W5Si3 [I4/mcm] by r²SCAN+rVV10//rev-vdW-DF2 -> Δ_fH at T = 298 K within the harmonic approximation -0.166 eV atom⁻¹